## hcp Rh in P63/mmc
DFT (LDA) results
density of states within about 0.2 eV of the Fermi level: 1.615 states/eV per atom